Calculated properties

[DFT (r2SCAN)] InGa₆As₆Sb (space group #160), at 6 GPa: relative volume change = -7.402 %
[DFT (r2SCAN)] In6P4AsSb (space group P3m1), at 1.5 GPa: relative volume change = -2.327 %
[DFT (r2SCAN)] TaRu2 (space group P6422), at 2 GPa: relative volume change = -0.732 %
[DFT (PBEsol)] zirconium titanate (ZrTiO₄) (space group #109), at 9 GPa: relative volume change = -3.838 %